phonons alone in r²SCAN, at 300 K gives L12 Rh3Ti a mean free path of electrons at 300 K in r2SCAN of 7.1 nm.
phonons alone in r²SCAN, at 300 K predicts that HfCoAl2 (space group Cmcm) has a mean free path of electrons at 300 K in r2SCAN of 6.5 nm.